First-principles data

According to r2SCAN, Ga2InTe4 (I-42m, #121) has a calculated VBM–CBM gap of 0.00 eV. According to r2SCAN, the (100) facet of In3Pd4Hf (I4/mmm, #139) (9.3-Å-thick slab) has an average nearest-neighbor distance of 2.757 Å, a film thickness (nucleus to nucleus) of 7.410 Å and a min. internuclear distance of 2.652 Å.